Simulation summary

Ti4In2N5 (R-3m, No. 166), (0001)-oriented surface
functional: DFT (r2SCAN)
specific surface energy: 0.3 J/m^2

Cs4Nb20S41 (R3m)
functional: r²SCAN+rVV10
heat of formation: -1.3 eV atom⁻¹

Mn5Ge3 (I4/mcm, No. 140), (101)-oriented surface, slab: large
functional: RPBE
E_ads(C) from RPBE: 1.38 eV
E_ads(O) from RPBE: -0.99 eV
DFT-RPBE ΔΔE_ads(C − O): 2.37 eV

SnLu2O (Cmcm, No. 63)
functional: HSEsol
density: 9.54 g/cm3
E_compound − E_competing phases: 33 meV/atom

Ga5Cd2Cu4Na (P4/mbm, No. 127), (201)-oriented surface
functional: DFT (r2SCAN)
specific surface energy: 0.7 J/m^2

LuSiBO5 (P21/c)
functional: hybrid DFT (HSE06)
computed band gap: 7.3 eV

Ca33Mn4GeO38 (R3)
functional: r²SCAN+U
computed band gap with SOC: 2.83 eV

ZnMg3BaTe5 (P213, No. 198)
functional: r²SCAN+rVV10
magnetic moment: 0.0 Bohr magnetons per atom

Hf17Ge18 (Cmcm)
functional: DFT (r2SCAN)
cell volume per atom: 18 A^3/atom

CaZn4Al10Te20 (I-4)
functional: hybrid DFT (HSE06)
computed band gap: 2.6 eV

W3Al4N8 (P63/mmc, No. 194)
functional: DFT (r2SCAN)
density: 9.12 g/cm3
E_compound − E_competing phases: 305 meV/atom
energy of cohesion: 5.95 eV atom⁻¹

low-temperature monoclinic BaBiO3 (P21/c)
functional: hybrid DFT (HSE06)
computed smallest valence-to-conduction band separation at the same k-point: 1.79 eV